DFT results

compound	symmetry	case	theory	remark	result
LaCo2Ni3	Pmma	double counting: fixed, bands: pbesol, kelvin: 600	PBEsol+DMFT at 600 K with a fixed double counting, paramagnetic	-	Eg (DMFT, paramagnetic) 0.0 eV; DMFT mass enhancement 1/Z 2.37; coefficient of the T-linear electronic heat capacity per formula unit in DMFT 86.2 mJ/(mol K²); maximum persistent local moment μ_loc (one Cartesian component, paramagnetic DMFT) 0.99 Bohr magnetons; largest equal-time local moment along one axis in DMFT 1.63 Bohr magnetons
GeNb₂O₇	P1, #1	-	r2SCAN+rVV10	-	crystal density 5.60 g/cm3; formation energy ΔEcp relative to the most competing phases 61 meV per atom; cohesive energy 6.32 eV per atom
K₂TiAs₂	Ibam, #72	-	r²SCAN	-	V/N 31.4 Å^3/atom
Cu₂AuAsS₄	I4̄2m, #121	-	r2SCAN+rVV10	-	crystal density 5.75 g/cm3; formation energy ΔEcp relative to the most competing phases 100 meV per atom; cohesive energy 3.58 eV per atom
SrYO₂	P2₁/m, #11	-	r²SCAN	-	V/N 18.6 Å^3/atom
Ba₂SrPb₂Sn₄	C2/m, #12	-	r2SCAN+rVV10	-	B0 38 GPa
SiTe₃	R3, #146	-	r2SCAN+rVV10	-	magnetic moment per atom 0.00 μB per atom
Cu₂NiTeO₅	C2/m, #12	-	r2SCAN+U	-	ΔEf -0.96 eV per atom
Ti₂InC₂	I4/mmm, #139	-	r²SCAN	-	V/N 12.7 Å^3/atom
Co2BeZn	P-6m2	double counting: fixed, bands: pbesol, kelvin: 600	PBEsol+DMFT at 600 K with a fixed double counting, paramagnetic	-	Eg (DMFT, paramagnetic) 0.0 eV; DMFT mass enhancement 1/Z 1.80; coefficient of the T-linear electronic heat capacity per formula unit in DMFT 28.4 mJ/(mol K²); long-time local moment from DMFT 0.50 Bohr magnetons; largest equal-time local moment along one axis in DMFT 1.45 Bohr magnetons
Mn2HfSi2O9	Cm	-	r2SCAN+U+rVV10	-	crystal density 4.92 g/cm3
Li2MgCdHfO5	C2	-	r²SCAN	-	magnetic moment per atom 0.00 μB per atom
Co₃Ni₂Cu₈	R3̄m, #166	-	r²SCAN	-	shear modulus of elasticity 65 GPa; elastic modulus 174 GPa
Li₁₄ZnSn	P4/mmm, #123	-	r²SCAN	-	ΔEf -0.12 eV per atom
FrNdCdPo₃	Cmcm, #63	-	r2SCAN+rVV10	4f moments left out	magnetic moment per atom 0.00 μB per atom
Mg₂Fe₂Se₅	P2/c, #13	-	r2SCAN+rVV10	-	max. atomic moment 3.24 Bohr magnetons; E(lowest non-FM order) − E(FM) -369 meV per magnetic atom
Ru₃Bi₅	P3̄, #147	-	r2SCAN+rVV10	-	magnetic moment per atom 0.00 μB per atom
BaGa4C5	P-1	-	r2SCAN+rVV10	-	V/N 16.3 Å^3/atom
CsK₂CuGe₄	Pnma, #62	(010)-oriented surface	r²SCAN	may be polar	surface energy γ 0.38 J m-2
YMoAlC	P21/m	-	r²SCAN	-	magnetic moment per atom 0.00 μB per atom
Ti₅Co₂Pd₁₃	C2/m, #12	(001)-oriented surface	r²SCAN	-	surface energy γ 1.65 J m-2
TiRuS₃	P2₁/c, #14	-	r2SCAN+rVV10	-	ΔEf -1.09 eV per atom
NiFe₂SiO₆	Pnma, #62	-	r2SCAN+U	-	V/N 10.6 Å^3/atom
Ru7Si8	R3	-	r²SCAN	-	magnetic moment per atom 0.00 μB per atom
PdIn	P2₁3, #198	(201)-oriented surface	GGA-PBEsol	-	surface energy γ 1.13 J m-2
CdSiP2	I-42d	-	r²SCAN	-	magnetic moment per atom 0.00 μB per atom
Cs₈AuTl₆In₅	R3̄c, #167	-	r2SCAN+rVV10	-	ΔEf -0.28 eV per atom
Hf₃MoN₆	P6̄2m, #189	-	r²SCAN	-	magnetic moment per atom 0.00 μB per atom
Ti2Co3RhIn2	Pn-3m	-	GGA-PBEsol	the magnetic order is undecided	magnetic moment per atom 0.25 μB per atom
HfTe	R3̄m, #166	-	rev-vdW-DF2	-	crystal density 9.76 g/cm3; formation energy ΔEcp relative to the most competing phases 346 meV per atom; DOS at the Fermi level 1.02 per eV per atom
TaSbS4	C2/m	-	r2SCAN+rVV10	-	calculated Eg^dir 0.85 eV
MnInAl₂	Cmcm, #63	-	r²SCAN	the magnetic order is undecided	magnetic moment per atom 0.00 μB per atom